Calculated properties

1. Zn2Hg3Se2Te3 in Cm: Stillinger-Weber (force field) K_0 52 GPa
2. P2Rh5Sr in Immm, no. 71: PBEsol K_0 175 GPa